The reaction SiMe3(NMe2) → C5H14NSi* + H* (by C-H scission; SiMe3(NMe2) = (dimethylamino)trimethylsilane) on bare Ir(111) (1.02 nm² cell, gas at 10 Pa) was studied in transition-state theory on r²SCAN+rVV10 (remark: this method missed its lab check on sticking probabilities; assumes that the H is carried off), where its log10 of the site-normalized net reaction rate in s⁻¹ at 150 °C, with competing channels neglected equals 4.4, its log10 of the site-normalized net reaction rate in s⁻¹ at 250 °C, with competing channels neglected equals 4.3, its log10 of the site-normalized net reaction rate in s⁻¹ at 350 °C, with competing channels neglected equals 4.3 and its log10 of the site-normalized net reaction rate in s⁻¹ at 450 °C, with competing channels neglected equals 4.1.
Within transition-state theory on HSE06-D3(BJ)//r²SCAN+rVV10, the reaction MoOCl4 → MoOCl3* + Cl* on hydroxylated monoclinic ZrO2(-111) with 4.5 bridging OH nm⁻² (surface cell area 1.33 nm², p = 10 Pa) (remark: r2SCAN+rVV10 missed its lab check on sticking probabilities; includes a rearrangement of the surface; other bonds change too; the product can fall back, so it assumes a further step that takes 1 s; with estimated vibrations) is found to have a log10 of the site-normalized net reaction rate in s⁻¹ at 150 °C, with competing channels neglected of 1.9, a log10 of the site-normalized net reaction rate in s⁻¹ at 250 °C, with competing channels neglected of 1.9, a log10 of the site-normalized net reaction rate in s⁻¹ at 350 °C, with competing channels neglected of 1.6 and a log10 of the site-normalized net reaction rate in s⁻¹ at 450 °C, with competing channels neglected of 1.3.
The reaction [C6H5N]H* + Ta(NMe2)5 → [C6H5N]Ta(NMe2)4* + HNMe2 (Ta(NMe2)5 = pentakis(dimethylamido)tantalum) at a full inhibitor layer of aniline (bound by aniline → C6H6N* + ½ H2; 2.0 per nm²) on bare W(110) (1.48 nm² cell, gas at 10 Pa) was studied in transition-state theory on rev-vdW-DF2//r²SCAN+rVV10 (remark: not checked against measurements; an unconfirmed saddle; with estimated vibrations), where its log10 of the site-normalized net reaction rate in s⁻¹ at 150 °C, with competing channels neglected equals -3.7, its log10 of the site-normalized net reaction rate in s⁻¹ at 250 °C, with competing channels neglected equals -4.2 and its log10 of the site-normalized net reaction rate in s⁻¹ at 350 °C, with competing channels neglected equals -4.5.
Within transition-state theory on rev-vdW-DF2//r²SCAN+rVV10, the reaction O-H* + SiH3Me → O-SiH2Me* + H2 (SiH3Me = methylsilane) on methylated amorphous SiO2 with 2.8 Si-CH3/nm² and 1.4 OH/nm² (model of SiOCH) (surface cell area 1.45 nm², p = 10 Pa) (remark: this method missed its lab check on sticking probabilities; one patch of a glass that a learned potential made; the slab may have a lower form) is found to have a log10 of the site-normalized net reaction rate in s⁻¹ at 150 °C, with competing channels neglected of -13.6, a log10 of the site-normalized net reaction rate in s⁻¹ at 250 °C, with competing channels neglected of -10.9, a log10 of the site-normalized net reaction rate in s⁻¹ at 350 °C, with competing channels neglected of -9.0 and a log10 of the site-normalized net reaction rate in s⁻¹ at 450 °C, with competing channels neglected of -7.7.